{"formula": "one Ne atom on free-standing monolayer h-BN with a single N vacancy", "case": "the relaxed defect's two sides differ, and one is called the upper, at the transition state for passing through", "xc": "HSE06-D3(BJ) on r²SCAN+rVV10 geometries", "total magnetization [Bohr magnetons]": 1, "theoretical Eg at Γ (71-atom periodic sheet) [eV]": 3.01}